First-principles data

Formula & System & Method & Ionization potential [eV] \\
\hline
monoclinic HfO$_2$(001) & film thickness 10.3 Å & PBEsol & 7.1 \\